Computed values

## Pnma Ca2Si(011) on I4/mcm Ba3SiO5(112)
r²SCAN+rVV10 results
work of interfacial separation: 1.59 J/m^2
minimum interfacial distance: 2.26 Å
interface dipole Δ: 3.20 eV

## ZnTe(110)/Al interface
r²SCAN results
specific interface energy γi: 0.830 J/m^2

## R-3m Bi2Te2Se(0001) covered by Pm-3n Nb3Sn(111)
r²SCAN+rVV10 results
remark: this method failed a lab check: work of separation
work of interfacial separation: 2.25 J/m^2

## Pt(001) deposited on Li2O(110) (antifluorite structure)
r²SCAN+rVV10 results
remark: this method failed a lab check: a work of adhesion's change between two substrates
work of separation (WoS): 1.69 J/m^2
effective work of adhesion min(W_sep, 2γ_metal): 1.69 J/m^2
Young contact angle θY: 109 degrees